Simulation summary

Calculations on a Ga dangling bond with three As back-bonds plus an added Cl atom near the interface between Al2O3 and In0.5Ga0.5As(110) (depth 1.1 Å in In0.5Ga0.5As from interface 1, upper In0.5Ga0.5As(110)/Al2O3 interface) with DFT (r2SCAN) (remark: one site in one model; shallow levels aren't counted; a lower structure may be missing; the passivant also bonds to other atoms) yield a q (E_VBM ≤ E_F ≤ E_CBM, In0.5Ga0.5As) of 0.00 e.